DFT results

Within HSE06-D3(BJ)//r²SCAN+rVV10, the ligand transfer F* + AlCl(CH3)2 → CH3* + AlFCl(CH3), which hands CH3 to a top Al atom (originally bonded to 5 F) on surface site with coordination number 5 on α-AlF3(01-12) (surface unit cell of 1.92 nm²) (remark: r2SCAN+rVV10 missed its lab check on barriers; a higher saddle may lie on the way; a lower path may exist; a more strongly bound state lies off this path; the saddle may be that of another motion) is found to have an overall energy barrier, desorption included (largest energy rise from any state to any later state) of 3.01 eV.

Within PBEsol, Sn on Mo's site at the ⟨100⟩ edge dislocation in Mo in Im-3m (Burgers vector ⟨100⟩, line along ⟨011⟩, glide plane (011), one defect per 8.9 Å of line) is found to have a nearest-neighbor distance of Sn at the dislocation core of 2.91 Å, a Loewdin partial charge of the tin atom at the dislocation core of -0.47 e, a separation between the most favourable binding site and the centre of the dislocation core of 3.1 Å and an excess Voronoi cell volume at its preferred segregation site in the solute-free core of 18.1 %.

Ru in Fm-3m (under a constant hydrostatic pressure of 4 GPa, in tension along [111], other stresses relaxed, stress and strain counted from the hydrostatic state) was studied in r2SCAN, where its true axial stress σt under 1% tensile strain equals 6.19 GPa and its true axial stress σt under 2.5% tensile strain equals 14.9 GPa.

The Mg_Si-V_O complex in low quartz (silicon(IV) oxide) (spin magnetic moments of 0 and 1 μB in charge states 0 and -1, respectively, metastable in charge state 0) was studied in HSE06 (remark: it has rearranged away from the named sites), where its charge-state transition level (0/−) referenced to the VBM equals 4.21 eV and its charge-state transition level (0/−) under the CBM equals 3.61 eV.

Within B3LYP-D4/C-PCM, the saddle point for cleavage of the In-O bond of the In(OH)F(H2O)-OIn(OH)2(H2O) model cluster of In2O3 by H2O, in aqueous solution (3 further explicit waters, in pure water, hydrolysis; at this point: In-O breaks) is found to have an imaginary frequency magnitude of 85 1/cm.

The Hf_Al-Zr_Al complex in α-aluminium oxide in R-3c (charge -1, spin 1/2, about C1 symmetry, nucleus: O with 2 Al at 1.74 to 1.82 Å, 1 Hf at 2.09 Å and 1 Zr at 2.11 Å, 2.11 Å from the atom with the most spin) was studied in r²SCAN on HSE06 geometries, where its ¹⁷O NQCC equals -2.28 MHz and its site spin magnetisation (Voronoi-cell integration) equals 0.050 electrons.

the gas-phase protolysis Sc(Me-amd)Cp2 + HCOOH → Sc(Me-amd)(HCOO)Cp + CpH (Me-amd: N,N'-dimethylacetamidinate) was studied in PW6B95-D3(BJ)//ωB97X-D3(BJ) (remark: the same calculation in ωB97M-V missed its lab check on transition metals' reaction enthalpies), where its ΔHr(T = 298 K) equals -29.8 kJ mol⁻¹.

Within harmonic transition-state theory on r²SCAN+rVV10//rev-vdW-DF2, the reaction Ti(Cp)* → Ti* + (Cp)* on Si/Ti-terminated Ti5Si3(0001) (remark: the same calculation in rev-vdW-DF2 missed its lab check on barriers; run without spin, with rev-vdW-DF2's change with spin added; the program warned about an electronic state) is found to have a base-10 logarithm of the per-site reverse rate constant in s⁻¹ at 300 °C and unit coverages of 6.5.